[r²SCAN+U] TiV3Sb2(PO4)6 (P1): opposite-spin valence band edge below the VBM = 2.58 eV, spin splitting between the conduction band edges = 0.87 eV